* amorphous InGaZnO4, In atom (bonded to 5 O; 3.58 Å from the defect) at interstitial H (charge +1; as a hydroxyl; nearest metals Ga at 2.4 Å, Ga at 2.7 Å, Zn at 2.7 Å, Ga at 2.8 Å and Ga at 3.2 Å): r²SCAN (remark: such values missed their lab check, which had only other elements; a learned potential made the glass; includes a lasting rearrangement of the glass) quadrupole coupling constant C_Q of ¹¹⁵In -212 MHz, electric field gradient asymmetry parameter 0.56